amorphous InGaZnO4 of low density (5.53 g/cm³), O atom (neighbours Zn at 1.95 Å (which has 4 O), Zn at 1.95 Å (5 O), In at 2.04 Å (5 O); 2.46 Å from the defect) at interstitial H (charge -1; as H on metal; nearest metals In at 1.7 Å, Zn at 2.7 Å, In at 2.7 Å, Zn at 3.9 Å and Ga at 3.9 Å) | HSE06 on r2SCAN geometries (remark: such values missed their lab check; a learned potential made the glass; usually not the lowest form at this charge; includes a lasting rearrangement of the glass) | ¹⁷O quadrupole coupling constant (C_Q): 4.96 MHz | electric field gradient asymmetry parameter: 0.70
amorphous In-Ga oxide (In:Ga = 3:1), O atom (bonded to 3 In and 1 Ga; 2.76 Å from the defect) at interstitial H (charge -1; as a hydroxyl; nearest metals In at 2.7 Å, In at 2.7 Å, In at 2.7 Å, Ga at 2.8 Å and In at 3.2 Å) | HSE06 on r2SCAN geometries (remark: such values missed their lab check; a learned potential made the glass; metals trap two of the electrons, and in HSE06 such forms are almost never as stable as charge +1; includes a lasting rearrangement of the glass) | ¹⁷O quadrupole coupling constant (C_Q): 2.78 MHz